DFT results

Calculations on TaW2 [Fmmm] (-0.75% biaxial strain in the (001) plane) with SevenNet-0 (machine-learned potential) yield a lowest optical phonon frequency at Γ (imaginary shown as negative) of 61.77 cm⁻¹. Calculations on tetragonal Ba₂SrHf₃O₉ [P4/mmm, tetragonal] with LDA yield a formation energy per atom of -3.79 eV atom⁻¹. With MACE-MPA-0 (machine-learned potential), we obtain for CoNiGeSi [Pmmm] a lowest optical phonon frequency at Γ (imaginary shown as negative) of -49.70 cm⁻¹. Calculations on AlB2-type ZrB₂ with r2SCAN (remark: without LO-TO splitting) yield a highest optical phonon frequency at Γ of 772 cm⁻¹.